DFT (PBEsol) gives the band of the umbrella of CH3 bonded to Si (3 modes per cell) at the reacting site after the step O-H* + SiMe3(NMe2) → O-SiMe3* + HNMe2 on α-quartz SiO2(0001) with 9.7 geminal silanols per nm² (1.4 nm² cell) (remark: not checked against measurements; the product may have lower forms; rough, from few k-points) an in-plane IR intensity per cell (x + y) of 110 km/mol.
DFT (PBEsol) predicts that the band of the rock of NH2 bonded to Si (3 modes per cell) at the reacting site before the step N-H* + Mo(NtBu)2(NMe2)2 → N-Mo(NtBu)2(NMe2)* + HNMe2 on (0001) surface of β-Si₃N₄ bearing 6.0 NH₂ and 6.0 NH per square nanometer (lateral cell size 1.5 nm²) (remark: not checked against measurements) has an I_IR per cell (E ⊥ surface) of 1.7 km/mol.
r2SCAN+rVV10 predicts that the band of the Si-B stretch of BH2 bonded to Si and Sn (one mode per cell) at the reacting site after the step BH3(g) → BH2* + H* (at the two atoms of one dimer (bare Si and bare Sn)) on clean Si(001)-2×1 (2.4 nm² cell) (remark: not checked against measurements; the product may have lower forms) has an I_IR per cell (E ⊥ surface) of 0.5 km/mol.
DFT (PBEsol) predicts that the band of the antisymmetric C-H stretch of CH2 bonded to Al and C (mixed with the antisymmetric C-H stretch of CH3 bonded to C; one mode per cell) at the reacting site after the step O-H* + AlEt3 → O-AlEt2* + C2H6 on HfO₂(1̄11) (monoclinic, hydroxylated, terminal OH 2.3/nm², bridging OH 2.3/nm²) (lateral cell size 1.3 nm²) (remark: not checked against measurements; the product may have lower forms) has an I_IR per cell (E ⊥ surface) of 0.2 km/mol.
DFT (PBEsol) predicts that the band of the skeletal bend at C bonded to O, two Ru and W (mixed with the W-C stretch of C bonded to O and W; the 2nd highest in wavenumber of 3 such; one mode per cell) at the reacting site after the step W(CO)6 → W(CO)5* + CO* on bare Ru(0001) surface (lateral cell size 1.0 nm²) (remark: not checked against measurements; the product may have lower forms) has an I_IR per cell (E ⊥ surface) of 0.7 km/mol.